First-principles data

Compound & Space group & experiment & Functional & Result \\
\hline
Ti3Ru2O11 & P-1, No. 2 & - & r²SCAN & density 5.05 g/cm³; cohesive energy 5.88 eV/atom \\
AgBi4Cu3O4S4 & P-42m, No. 111 & - & r²SCAN+rVV10 & density 8.46 g/cm³; energy above competing phases 17 meV/atom; cohesive energy 3.87 eV/atom \\
HgIn2Te3Se & P3m1, No. 156 & - & r²SCAN+rVV10 & density 6.39 g/cm³; energy above competing phases 84 meV/atom; cohesive energy 2.66 eV/atom; states at Fermi level 0.16 per eV per atom \\
PtPHSe & Pc, No. 7 & - & r²SCAN & density 6.95 g/cm³; energy above competing phases 50 meV/atom; cohesive energy 3.90 eV/atom \\
Sc4BC4 & I4/mmm, No. 139 & - & r²SCAN & density 3.52 g/cm³; energy above competing phases 57 meV/atom; cohesive energy 6.47 eV/atom; states at Fermi level 0.19 per eV per atom \\
Ba4YN3 & R-3m, No. 166 & - & r²SCAN & density 4.97 g/cm³; energy above competing phases 99 meV/atom; cohesive energy 4.16 eV/atom; states at Fermi level 0.52 per eV per atom \\
Mg2HgTe3 & Cc & - & r²SCAN+rVV10 & density 5.17 g/cm³; energy above competing phases 12 meV/atom; cohesive energy 2.71 eV/atom \\
NiFe2GaTe2 & P6_3/mmc, No. 194 & - & r²SCAN & density 6.74 g/cm³; energy above competing phases 46 meV/atom; cohesive energy 3.75 eV/atom; states at Fermi level 0.43 per eV per atom \\
Zr2SiSe & P6_3/mmc, No. 194 & - & r²SCAN & density 5.92 g/cm³; energy above competing phases 74 meV/atom; cohesive energy 5.83 eV/atom; states at Fermi level 0.31 per eV per atom \\
Ga2PSe & R3m & - & r²SCAN+rVV10 & density 4.65 g/cm³; cohesive energy 3.65 eV/atom \\
RhBi & P6/mmm, No. 191 & RhBi (P63/mmc): density 12.65 g/cm³ (pycnometric) & rev-vdW-DF2 & density 11.88 g/cm³; states at Fermi level 0.781 per eV per atom \\
YSiS & P3m1, No. 156 & - & r²SCAN & density 3.96 g/cm³; energy above competing phases 73 meV/atom; cohesive energy 5.40 eV/atom; states at Fermi level 0.32 per eV per atom \\
SrLaTiO4 & I4mm, No. 107 & - & SCAN & density 5.88 g/cm³; states at Fermi level 0.24 per eV per atom \\
Ti2Nb3Co4CuGe5 & I-4m2 & - & r²SCAN & density 7.58 g/cm³; energy above competing phases 4 meV/atom; cohesive energy 5.24 eV/atom \\
MgZn2O3 & P3m1, No. 156 & - & r²SCAN & density 4.76 g/cm³; energy above competing phases 50 meV/atom; cohesive energy 4.23 eV/atom \\
Cd(ClO4)2 & P-3, No. 147 & - & optB86b-vdW & density 3.29 g/cm³ \\